Computed values

the aqueous conversion of [Ba(C2H4NO2)(H2O)8]⁺ (distorted tricapped trigonal prismatic, singlet, ligand bound by 1 carboxyl O) to [Ba(C2H4NO2)(H2O)6]⁺ (dodecahedral, singlet, ligand bound by 2 carboxyl O), balanced by liquid water; ligand, in any protonation state: glycinate; ωB97M-V/SMD//B3LYP-D4 with no outer waters (remark: not checked against measurements); standard Gibbs free energy change at 25 °C -2.4 kJ/mol
one Co atom on unsupported monolayer h-BN with a hole formed by removing one N and its three neighbours, its 6 rim atoms replaced with O, where it lands, in a periodic sheet of 68 atoms; r2SCAN+rVV10; energy of the highest occupied state referenced to the atom-side vacuum level -3.29 eV; LUMO energy relative to the vacuum level on the atom's side -1.81 eV
SeF5⁺ formation from gas-phase SeF6 (e⁻ + SeF6 → SeF5⁺ + F + 2e⁻); PBE0-D3(BJ)//ωB97X-D3(BJ) (remark: not checked against measurements); thermodynamic threshold (T = 0 K) 14.37 eV
bare (110) face of molybdenum, MoCl5 adsorbed on a full inhibitor layer of butanethiol (bound by BuSH → C4H9S* + ½ H2; 5.9 per nm²), less one molecule per cell,, 1.54 nm² cell; r2SCAN+rVV10 (remark: not checked against measurements; it binds more strongly between the inhibitors; the adsorbed precursor is ionized, so this holds only at about one per cell); adsorption energy of the intact molecule, negative when bound -2.23 eV